DFT results

When C12H10BiCl3N2 [#2] is calculated with r2SCAN+rVV10, the number of 2p electrons per nitrogen atom in filled states is 3.6, the occupied N 2p band center relative to the valence band maximum is -4.45 eV, the number of 1s electrons per hydrogen atom in filled states is 0.7, the occupied H 1s band center relative to the valence band maximum is -5.75 eV, the number of 2p electrons per carbon atom in filled states is 2.8 and the occupied C 2p band center relative to the valence band maximum is -4.84 eV.